Computed values

We ran DFT (LDA) on perovskite SrTiO3 with 3 Ca for Sr in 8 formula units (one quasi-random cell, stress-free, space group Pm, pseudocubic axes a ≤ b ≤ c) (remark: not checked against measurements; the perovskite cell's tilts and polarity may come from its cation order; omits the quantum motion that keeps real SrTiO3 non-polar; includes local shifts around the defects) and found that its mean Ti polar displacement along the a axis is 0.000 Å, its mean polar displacement Δ_Ti along b is 0.056 Å and its average c-axis polar displacement of titanium atoms is 0.031 Å.
When the gas-phase reaction Hf(CH3O)(MeCp)2(CH3) + cyclo[NHSiH2NHSiH2] → Hf(cyclo[NSiH2NHSiH2])(CH3O)(MeCp)2 + CH4 (second reactant: a molecular model of a silazane ring of two Si; surface modeled: silicon nitride) is calculated with transition-state theory with Eckart tunneling on PW6B95-D3(BJ)//ωB97X-D3(BJ) (remark: not checked against measurements; a structure keeps a stray imaginary mode), the log10 of the high-pressure-limit rate constant (cm³ molecule⁻¹ s⁻¹) at 100 °C is -24.1, the log10 of the high-pressure-limit rate constant (cm³ molecule⁻¹ s⁻¹) at 200 °C is -22.6, the log10 of the high-pressure-limit rate constant (cm³ molecule⁻¹ s⁻¹) at 300 °C is -21.5 and the log10 of the high-pressure-limit rate constant (cm³ molecule⁻¹ s⁻¹) at 400 °C is -20.7.
We ran r2SCAN ΔSCF on r2SCAN+rVV10 geometries on a Si atom (bonded to N and 3 C) of intact adsorbed trimethyl(pyrrolidino)silane on 0.25 ML O(hcp)/Ru(0001)-(2×2) (surface concentration Γ = 0.99 nm⁻²) (remark: its lab check passed, but had no case like this; the hole is probably overscreened in this small cell) and found that its binding energy of the Si 2p3/2 photoemission line (zero at the Fermi level, calibrated using one measured line) is 100.52 eV.
We ran ωB97M-V//ωB97X-D3(BJ) on the gas-phase dissociation Hf(MeCp)2Me → Hf(MeCp)2 + CH3 (remark: not checked against measurements; a ground state's spin is unsure) and found that its bond dissociation energy at 0 K is 3.37 eV.
We ran PBEsol ΔSCF on r2SCAN+rVV10 geometries on an O atom (in C2H8HfInO3; bonded to H and Hf; accepting an H bond from O) of the adsorbed product of the step Hf-O-H* + InMe3 → Hf-O-InMe2* + CH4 (earlier: HfCl4 binds at O-H and loses Cl as HCl, then H2O replaces the grafted group's Cl with OH, releasing HCl (three times)) on α-cristobalite SiO2(101) surface with 4.9 single silanol groups per nm² (surface concentration Γ = 0.61 nm⁻²) (remark: its lab check passed, but had no case like this; the product may have lower forms) and found that its O 1s core-level binding energy (CLBE, from the surface's pre-adsorption vacuum level, aligned to one measured peak) is 537.70 eV and its O 1s core-level shift with respect to the substrate line is -0.24 eV.
We ran HSE06//r2SCAN+rVV10 on the removal of one surface atom as PF3(g) on F-covered InP(110) at a coverage of 5.4 F atoms/nm², starting from the clean surface (1.47 nm² surface cell) (remark: not checked against measurements; a rebuilt layer, which a real surface needn't reach; an upper bound) and found that its removal energy of the most easily removed site found, with surface species providing any ligands is 3.45 eV.
We ran harmonic transition-state theory on rev-vdW-DF2 on the reaction Ir(hfac)(CO)2* + O* → Ir(CF3C(O)CC(CF3)O)(CO)2* + OH* on Ir(211) (hfac: hexafluoroacetylacetonate) (remark: this method missed its lab check on barriers) and found that its log10 of the forward rate constant in s⁻¹ at 200 °C, per site at unit coverages is -9.4, its log10 of the forward rate constant in s⁻¹ at 300 °C, per site at unit coverages is -5.5, its log10 of the forward rate constant in s⁻¹ at 400 °C, per site at unit coverages is -2.7 and its log10 of the reverse rate constant in s⁻¹ at 300 °C, per site at unit coverages is -4.1.
We ran DFT-r2SCAN on the 18 O atoms (those within 4 Å of the defect) at an O vacancy holding two H (charge 0; as two H on metals; the missing O was bonded to 3 Ga; nearest metals Ga at 1.6 Å, Ga at 2.2 Å, Ga at 3.1 Å, Zn at 3.2 Å and Ga at 3.3 Å) in amorphous Ga-Zn oxide (Ga:Zn = 2:1) (remark: not checked against measurements; a learned potential made the glass) and found that its mean initial-state ΔE_B(O 1s) relative to the same atoms with no defect is 0.10 eV.
We ran HSE06 ΔSCF on r2SCAN geometries on an O atom (neighbours Zn at 1.97 Å (which has 2 O), Zn at 2.01 Å (4 O), In at 2.20 Å (6 O), In at 2.23 Å (6 O); 2.42 Å from the defect) at an O vacancy holding one H (charge -1; as H on metal; the missing O was bonded to 1 Ga and 2 Zn; nearest metals Ga at 1.7 Å, Zn at 1.9 Å, Zn at 2.1 Å, Ga at 3.2 Å and Ga at 3.6 Å) in amorphous InGaZnO4 (remark: not checked against measurements; a learned potential made the glass; it may ionize in a larger cell; metals trap two of the electrons, and in HSE06 such forms are almost never as stable as charge +1; without the cell's charged background, about 0.2 eV higher per unit of positive charge) and found that its O 1s binding energy relative to the average for oxygen in the defect-free film is -0.33 eV.
We ran optB88-vdW//rev-vdW-DF2 on dissociation of adsorbed SiCl3OCH3 into SiCl2OCH3* and Cl* on Si-terminated TaSi2(10-12) (remark: not checked against measurements) and found that its reaction energy for separately adsorbed reactants and products is -1.18 eV.
We ran harmonic transition-state theory on r2SCAN+rVV10//rev-vdW-DF2 on SiH3CH3* → CH3* + SiH3* on Ni/Si-terminated NiSi(111) (remark: the same calculation in rev-vdW-DF2 missed its lab check on barriers) and found that its log10 of the forward rate constant in s⁻¹ at 200 °C is -1.9, its log10 of the forward rate constant in s⁻¹ at 300 °C is 0.5, its log10 of the forward rate constant in s⁻¹ at 400 °C is 2.1, its log10 of the reverse rate constant in s⁻¹ at 300 °C, per site at unit coverages is -11.1 and its log10 of the reactive sticking coefficient at 300 °C is -10.9.
When the reaction Hf(NEtMe)4 → Hf(NEtMe)3* + NEtMe* (dissociative adsorption) on clean Si(100)-p(2×2) with buckled dimers (1.18 nm² surface cell) is calculated with r2SCAN+rVV10, the change in zero-point energy on adsorption, before reaction is 0.06 eV.
When CH3CH(CH2)CH3(a) → CH3C(CH2)CH3(a) + H(a) on NiAl(110)-Al/Ni is calculated with harmonic transition-state theory on rev-vdW-DF2 (remark: this method missed its lab check on barriers), the log10 of the forward rate constant in s⁻¹ at 200 °C is 7.2, the log10 of the forward rate constant in s⁻¹ at 300 °C is 8.3, the log10 of the forward rate constant in s⁻¹ at 400 °C is 9.0 and the log10 of the reverse rate constant in s⁻¹ at 300 °C, per site at unit coverages is 5.5.
We ran DFT-r2SCAN on the N_O defect in a-In-Zn-O (In/Zn = 1/3) (at an O position whose bonds to Zn were 1.92, 1.96, 1.99 and 2.02 Å long before the defect was created) (remark: a learned potential made the glass; not checked against measurements, and a related check on crystals missed; a single hole may be bound too weakly; one site in one model) and found that its donor ionization energy (+1/0) is 0.10 eV and its donor level (+1/0) above E_v is 0.84 eV.
We ran LAK on r2SCAN geometries on an In atom (bonded to 6 O; 3.71 Å from the defect) at an O vacancy holding one H (charge +1; as H on metal; the missing O was bonded to 1 In and 2 Ga; nearest metals Ga at 1.8 Å, Ga at 2.2 Å, In at 2.5 Å, Ga at 2.8 Å and In at 3.6 Å) in In-Ga-O in the amorphous phase (In:Ga at. ratio 1:1) (remark: such values missed their lab check, which had only other elements; a learned potential made the glass) and found that its quadrupole coupling constant C_Q of ¹¹⁵In is 68 MHz.
We ran DFT-r2SCAN on an extra Ni atom in hydrogenated amorphous silicon nitride (SiN:H) with 20% H (charge +2, Fermi level at mid-gap, mean over cells' lowest sites) (remark: not checked against measurements; the glass is a bond-switching model; the guest binds to a flaw of the glass in some cells) and found that its E_sol (ref. bulk Ni) is 3.10 eV and its E_sol (ref. free Ni atom) is -1.49 eV.
We ran ωB97M(2)//PBE0-D3(BJ) on the gas-phase reaction [GaMe2F]2 → 2 GaMe2F and found that its heat of dissociation at 298 K is 159.9 kJ/mol.
When an In atom (neighbours O at 2.06, 2.10, 2.12, 2.18, 2.28 and 2.43 Å; nearest metal Ga at 3.15 Å; 4.6 Å from the defect) at an O vacancy (charge +1; the missing O was bonded to 1 In and 2 Ga; nearest metals In at 2.1 Å, Ga at 2.2 Å, Ga at 2.4 Å, Ga at 3.2 Å and In at 3.8 Å) in amorphous mixed oxide of indium, gallium and zinc in the atomic proportions 3:2:1 is calculated with LAK on r2SCAN geometries (remark: a learned potential made the glass; this form is never the stable one in HSE06), the N_s↑ − N_s↓ in the atom's PAW sphere is 0.002 electrons, the p component of the local spin magnetization in the PAW sphere is 0.001 electrons and the on-site d spin population (PAW sphere) is 0.000 electrons.
We ran DFT-r2SCAN on an In atom (bonded to 6 O; 3.78 Å from the defect) at an O vacancy holding two H (charge +2; as one H on metal and a hydroxyl; the missing O was bonded to 4 In; nearest metals In at 2.0 Å, In at 2.1 Å, In at 2.7 Å, In at 2.8 Å and In at 3.8 Å) in am-In2O3 (remark: not checked against measurements; a learned potential made the glass; without the cell's charged background, about 0.2 eV higher per unit of positive charge; with the core hole its sign may differ) and found that its In 1s binding energy shift in the initial-state approximation, relative to the In mean in the pristine film is -0.24 eV and its initial-state chemical shift of the In 1s XPS binding energy from the same atom's defect-free value is 0.10 eV.
We ran r2SCAN-D4//ωB97X-D3(BJ) on the gas-phase ion-pair formation e⁻ + BCl(OtBu) → BCl⁻ + OtBu⁺ (rearranged) + e⁻ (remark: not checked against measurements) and found that its thermochemical threshold at 0 K is 10.17 eV.
We ran r2SCAN+rVV10 on the reaction HfCl4 → HfCl3* + Cl* at a full inhibitor layer of butylphosphonic acid (bound by BuPO3H2 → PC4H10O3* + ½ H2; 5.4 per nm²) on Cu (111), bare (1.48 nm² supercell) (remark: not checked against measurements; the inhibitors move aside, over an unknown barrier; the top may be a constrained point on the way into the layer) and found that its transition-state energy referenced to the reactants at infinite separation is 2.53 eV and its TS energy on the inhibited surface relative to that on the uninhibited surface, each at its best site is 3.64 eV.
When AsH3 adsorbed on bare cubic TaN(100), distorted (coverage 0.65 per nm², intact) is calculated with rev-vdW-DF2 (remark: the thin slab distorts; the surface is metastable, as it has a lower form; at best metastable, as a reacted form is lower in r2SCAN+rVV10), the shortest As(adsorbate)-Ta(surface) bond length is 2.72 Å.
When polar orthorhombic (Pca21) ZrO2 ((111) film, ε_biax = +1%, homogeneous ferroelectric switching, oxygen-crossing path, Pbcm intermediate structure) is calculated with DFT-r2SCAN (remark: not checked against measurements), the polarization reversal barrier is 153.2 meV per formula unit and the switched charge density along c divided by two (P_s) is 69.7 μC cm⁻².
We ran CCSD(T)//PBE0-D3(BJ) on the gas-phase reaction GaMe2(OH) → GaMe(OH) + Me (remark: not checked against measurements) and found that its bond dissociation enthalpy (BDE) at 298 K is 314.9 kJ/mol.
When an H atom (of a hydroxyl; nearest O at 1.000 and 1.63 Å; its O has In at 2.21 Å (which has 6 O), In at 2.25 Å (5 O), In at 2.37 Å (6 O)) at interstitial H (charge +1; as a hydroxyl; nearest metals Zn at 2.3 Å, In at 2.6 Å, In at 2.7 Å, In at 2.8 Å and In at 2.9 Å) in amorphous In-Ga-Zn oxide (In:Ga:Zn = 5:1:3) is calculated with HSE06 on r2SCAN geometries (remark: such values missed their lab check, which had only other elements; a learned potential made the glass), the ²H C_Q is 0.193 MHz and the EFG asymmetry parameter η is 0.05.
When a Zn atom (bonded to 5 O; 3.73 Å from the defect) at an O vacancy (charge +2; the missing O was bonded to 3 In and 1 Zn; nearest metals Zn at 2.1 Å, In at 2.4 Å, In at 2.6 Å, In at 2.7 Å and Zn at 2.8 Å) in amorphous In-Zn oxide (In:Zn = 1:1) is calculated with HSE06 on r2SCAN geometries (remark: such values missed their lab check; a learned potential made the glass), the ⁶⁷Zn quadrupole coupling C_Q (eQV_zz/h) is 20.3 MHz.
When wurtzite AlN alloyed with Mg and Mo at 6.25% and 2.08% of the cation sites, respectively (fully relaxed, single Al44Mg3MoN48 SQS) is calculated with r2SCAN+rVV10, the average Z*_Born(N) for directions perpendicular to c is -2.53 e and the average cc component of the Born effective charge tensor of N is -2.71 e.
We ran PBEsol on r2SCAN+rVV10 geometries on an orthorhombic (Pca2_1) Hf0.5Zr0.5O2(001) ferroelectric capacitor with Pt(110) electrodes at zero bias (8 cation planes thick, ordered alloy, fcc Pt strained to fit the film, abrupt single-domain model, polarization counted from cubic fluorite, polarized from bottom to top, with one O vacancy in the outermost layer at the top interface, one per 79 Å², neutral cell) (remark: not checked against measurements; the electrode is strained by up to 5.7%; an electrode reconstructed; includes a change in the film far from the defect) and found that its VFE (uncorrected, relative to O2 at 0 K) is 2.73 eV.
We ran B3LYP-D4/C-PCM on the first transition state in the aqueous cleavage of the Si-O bond of Si(OH)3-OAs(OH)2 (a cluster model of arsenic-doped oxide) by water (3 further explicit waters, in pure water, associative path; at this point: Si-O forms) and found that its r(Si–O_leaving) is 1.688 Å, its magnitude of the imaginary vibrational frequency is 136 cm-1, its interatomic distance r(Si-O) for the developing bond is 2.379 Å and its entering group–reaction centre–leaving group angle is 176 degrees.
We ran LAK on r2SCAN geometries on an In atom (neighbours O at 2.08, 2.12, 2.18 and 2.27 Å; nearest metal Zn at 2.93 Å; 2.02 Å from the defect) with the most spin in its sphere at an O vacancy (charge +1; the missing O was bonded to 1 In and 2 Zn; nearest metals Zn at 1.9 Å, In at 2.0 Å, Zn at 2.9 Å, Zn at 3.3 Å and Zn at 3.4 Å) in amorphous In-Zn oxide (In:Zn = 1:2) (remark: not checked against measurements; a learned potential made the glass; it may ionize in a larger cell; the isotropic part lacks core polarization; this form is never the stable one in HSE06) and found that its ¹¹⁵In hyperfine tensor average (A_xx + A_yy + A_zz)/3 is 2478 MHz, its principal hyperfine parameter A_ii of ¹¹⁵In (smallest in magnitude) is 2418 MHz, its principal ¹¹⁵In hyperfine coupling constant of intermediate magnitude is 2422 MHz and its ¹¹⁵In HFCC (largest-magnitude principal component) is 2592 MHz.
When one NO molecule in organosilicate glass (SiCOH) with one methyl group to three Si (modelled as Si30C10O55H30) (at one cell's lowest site, centred 2.81 Å from the nearest atom of the undisturbed glass, closest contact O to H 2.53 Å) is calculated with r2SCAN+rVV10 (remark: not checked against measurements; the glass is a bond-switching model; the search can miss sites where the gas takes an electron or reacts), the binding energy of the dissolved species in the host (free gas as zero, negative if bound) is -0.29 eV and the zero-point correction to the dissolution energy is 0.03 eV.
We ran DFT-r2SCAN on Mo on a lattice site in diamond (carbon) (μ_tot(q = +2) = 0 μB, μ_tot(q = +1) = 1 μB) (remark: one charge would lose its carrier to a band; this method missed its lab check) and found that its double donor level (+2/+1) above E_v is -0.30 eV and its double donor level (+2/+1) below E_c is 4.66 eV.